Simulation summary

Formula & Space group & Case & Functional & Remark & Result \\
\hline
LiAg4H5 & I4/m & - & SevenNet-l3i5 (machine-learned potential) & - & VRH shear modulus G 14.25 GPa; Hill Young's modulus E_H 40.14 GPa; C11 83.90 GPa; C12 71.66 GPa; C13 62.92 GPa; C33 90.23 GPa \\
Ta5Pt & Cmmm & - & HSE06 hybrid DFT & - & theoretical VBM–CBM gap 0.0 eV \\
Ga4BSb5 & R3m & - & r2SCAN meta-GGA & - & enthalpy of formation 0.0 eV/atom \\
Hf2GaC & R-3m & with the lattice vectors of Ti2GaC & DFT (PBEsol) & - & DOS near E_F (about ±0.2 eV) 0.332 states/eV per atom; mean Fermi velocity ⟨v_F⟩ 5.576 10⁵ m/s; orientationally averaged unscreened plasma frequency 4.929 eV; Drude ħω_p (ab-plane component) 5.415 eV; Drude plasma frequency for light polarized along c 3.773 eV; product of resistivity and electron mean free path, averaged over directions 13.11 10⁻¹⁶ Ω m² \\
V3W5 & Im-3m & -0.75% (110) biaxial strain & HSE06 hybrid DFT & - & cell volume per atom 15 Å³/atom \\
BaLaCd2Zn2 & P-3m1 & - & DFT (PBEsol) & without LO-TO splitting & highest phonon wavenumber at q = 0 (without LO–TO splitting) 146 1/cm \\
Ti2VAg & P42/mmc & - & DFT (PBEsol) & - & DOS near E_F (about ±0.2 eV) 0.907 states/eV per atom; VRH shear modulus G 71.11 GPa; Hill Young's modulus E_H 184.1 GPa; C11 268.2 GPa; C12 83.73 GPa; C13 86.83 GPa \\
ScNb2Mo & Immm & - & vdW-DF3-opt1 & - & DOS near E_F (about ±0.2 eV) 1.313 states/eV per atom; mean Fermi velocity ⟨v_F⟩ 3.515 10⁵ m/s \\